DFT results

r2SCAN meta-GGA run on monoclinic PrCs3N2 [C2/m] finished: volume = 64.5 Å³ per atom
r2SCAN meta-GGA run on tetragonal Co4YLaB4 [P4/mmm] finished: bulk modulus = 147 GPa
r2SCAN meta-GGA run on U2OsGa3 [P63/mmc] finished: bulk modulus = 120 GPa
r2SCAN meta-GGA run on tetragonal ZnPd4Ni3 [P4/mmm] (remark: the magnetic order is undecided) finished: largest atomic moment = 0.99 μB, magnetisation = 0.00 T, size of the spin polarisation at Fermi level = 0.00 %, lead of parallel spins over the best other order = 0.0 meV per magnetic atom
r2SCAN meta-GGA run on tetragonal V4Mn5Mg7O16 [P-4m2] finished: volume = 9.9 Å³ per atom
r2SCAN meta-GGA run on monoclinic IrZr4Si4 [C2/m], (10-1) surface plane finished: work function = 3.70 eV
r2SCAN meta-GGA run on orthorhombic Cr2WV [Pmma] finished: net moment = 0.00 μB per atom
r2SCAN meta-GGA run on orthorhombic MnNb2B4 [Immm], (114) surface plane finished: work function = 3.90 eV